DFT results

We ran r2SCAN on Sr₃CaZr₄O₁₂ [P4̄2m, no. 111] (remark: doubtful: the cell and its end members may not have kept one structure) and found that its mixing energy relative to SrZrO₃ and CaZrO₃ in the I4/mcm structure is 2.696 meV/atom.